Computed values

Within r²SCAN, Al$_6$GaFe$_4$ (space group I4mm, tetragonal) (NM calculation) is found to have a volume of 12.9 Å³/atom. Within r2SCAN+rVV10, Cs2PtTe2S (space group C2/m) is found to have a volume of 37.5 Å³/atom.